a single Cu adatom on one layer of pseudomorphic Ni on Cu(111) by r²SCAN+rVV10 (remark: this method missed its lab check on metal adatoms; the added element's arrangement is assumed) -> adsorption energy relative to the free atom (negative = bound) -3.316 eV
lone W adatom on an Ru-doped W(110) surface (1/4 of top-layer sites substituted) by PBEsol (remark: the same calculation in r2SCAN+rVV10 missed its lab check on metal adatoms; the added element's arrangement is assumed) -> adsorption energy relative to the free atom (negative = bound) -7.672 eV
single Ru adatom on Cu-substituted Ta(110) (Cu in 1/4 of the top layer) by RPBE (remark: the same calculation in r2SCAN+rVV10 missed its lab check on metal adatoms; the added element's arrangement is assumed) -> adsorption energy relative to the free atom (negative = bound) -6.007 eV
single Co adatom on Ta-substituted Ru(0001) (Ta in 1/4 of the top layer) by RPBE (remark: the same calculation in r2SCAN+rVV10 missed its lab check on metal adatoms; the added element's arrangement is assumed) -> adsorption energy relative to the free atom (negative = bound) -3.839 eV
one Co adatom on surface-alloyed Mo(110) (top-layer atomic ratio Co:Mo = 1:3) by PBEsol (remark: the same calculation in r2SCAN+rVV10 missed its lab check on metal adatoms; the added element's arrangement is assumed) -> adsorption energy relative to the free atom (negative = bound) -5.347 eV
lone Ir adatom on an Mg-doped Ir(111) surface (1/4 of top-layer sites substituted) by PBEsol (remark: the same calculation in r2SCAN+rVV10 missed its lab check on metal adatoms; the added element's arrangement is assumed) -> adsorption energy relative to the free atom (negative = bound) -6.876 eV